At the HSE06 hybrid DFT level, Nb on Hf's site next to Si on Hf's site in monoclinic HfO2 [P21/c] (net spin 0 μB at charge +1 and 1 μB at charge 0) shows a configuration-coordinate difference ΔQ between the q = +1 and q = 0 equilibrium geometries of 1.42 amu^½ Å and a maximum atomic displacement between charge states +1 and 0 of 0.11 angstrom.
At the HISS level, the Zn_Al-H_i associate in sapphire (Al2O3) (total magnetic moment 1 μB for q = +1 and 0 μB for q = 0) shows a configuration-coordinate difference ΔQ between the q = +1 and q = 0 equilibrium geometries of 2.57 amu^½ Å and a maximum atomic displacement between charge states +1 and 0 of 0.25 angstrom.
At the HSE06 hybrid DFT level, the Mg_Si-H_i associate in 4H-CSi (Si_k site, net magnetic moment 1 μB when the charge is 0 and 0 μB when it is -1) shows a configuration-coordinate difference ΔQ between the q = 0 and q = -1 equilibrium geometries of 0.76 amu^½ Å and a maximum atomic displacement between charge states 0 and -1 of 0.07 angstrom.
According to r2SCAN meta-GGA, B on Si's site next to a vacancy of N in β-Si3N4 [P63/m] (on the N site with 3 Si neighbours at a mean 1.73 Å, net spin 0 μB at charge 0 and 1 μB at charge -1) (remark: one charge is never the lowest (negative U)) has a configuration-coordinate difference ΔQ between the q = 0 and q = -1 equilibrium geometries of 1.71 amu^½ Å and a maximum atomic displacement between charge states 0 and -1 of 0.21 angstrom.